C15 LaRh2 (space group Fd-3m), Fe at the Rh position (FeRh), substitution level 1/16 by DFT-HSE06 (remark: doubtful) -> average DOS within approximately ±0.4 eV of the Fermi level 0.441 states/eV per atom